BeLi2Se4Sn (I-4, #82) was studied in r2SCAN+D3(BJ), where its hole effective mass mh* harmonically averaged over directions equals 0.538 m_e.

Within GGA-PBEsol, HgCdZn6Se8 (P-42m) is found to have a hole effective mass mh* harmonically averaged over directions of 0.176 m_e, a G_VRH of 24.00 GPa, a VRH-averaged elastic modulus E of 63.68 GPa, an elastic stiffness c11 of 81.04 GPa and an elastic stiffness c12 of 51.39 GPa.

Al2K2Po3Te (Fmm2, #42) was studied in r²SCAN, where its hole effective mass mh* harmonically averaged over directions equals 0.545 m_e and its highest Γ-point phonon frequency of the simulation cell equals 318.2 cm^-1.

Ca3Se4Sn (Cmmm, #65) was studied in optB88-vdW, where its hole effective mass mh* harmonically averaged over directions equals 0.618 m_e.